Simulation summary

Crystal  Symmetry  Case  Functional  Remark  Electron effective mass [electron masses]
HfSn4S9Se  Cm, No. 8  two-dimensional (2D) nanosheet, 1 layer  r2SCAN+D3(BJ)  -  0.83
In3Ga3STe5  Cm  sheet, 2 layers  HISS  -  0.30
calcium zinc sulfide CaZnS2  Pmmn, No. 59  -  DFT (PBEsol)  -  0.48
Cs2SnBr4I2  I4/mmm, No. 139  -  GAM  -  0.37
Rb10CuAuO4Te2  I4/mmm  -  DFT (PBEsol)  -  0.54
K2PdZnCdCl8  Cm, No. 8  -  rev-vdW-DF2  doubtful  2.81
Al2SiO5  Cmcm  -  DFT (r2SCAN)  -  0.41
rubidium lead tin selenide Rb2PbSn2Se4  C2/m, No. 12  -  DFT (r2SCAN)  doubtful  0.31
B3AlNAsP2  Pm  -  hybrid DFT (HSE06)  -  0.33
ordered Sr0.5Ca0.5InAlTe2Se2  P2, No. 3  -  DFT (r2SCAN)  -  0.25
Al4GaN3As2  P1, No. 1  -  hybrid DFT (HSE06)  -  0.30
B-type Y2O3  -  -  DFT (r2SCAN)  -  1.13
Cs2PdH2  Pnnm  -  hybrid DFT (HSE06)  -  0.86
strontium lanthanum silver selenide SrLaAgSe3  P21/m, No. 11  -  WC  -  0.49
cesium silver sulfide CsAgS3  C2/c, No. 15  -  TASK  -  0.85
K2TlPO4  Imm2, No. 44  -  DFT (LDA)  doubtful  0.97
barium bismuth iodide Ba2BiI  R-3m, No. 166  -  DFT (PBEsol)  -  0.35
zirconium titanium tin sulfide ZrTi2Sn2S10  C2/m, No. 12  two-dimensional (2D) nanosheet, 1 layer  rVV10  -  0.71
SbSeCl  C2/m, No. 12  two-dimensional (2D) nanosheet, 4 layers  rVV10  -  0.26
NbOBr2  P-1, No. 2  two-dimensional (2D) nanosheet, 2 layers  r2SCAN+D3(BJ)  -  0.64
AsSe2  C2/m, No. 12  two-dimensional (2D) nanosheet, 2 layers  optB88-vdW  -  0.24
Cs2SeF4Cl2  I4/m, No. 87  -  DFT (PBEsol)  doubtful  2.01
K2PdTe2  Cmc21  -  DFT (PBEsol)  -  0.47
W2MoSe3STe2  Cm, No. 8  -  r2SCAN+D3(BJ)  -  0.62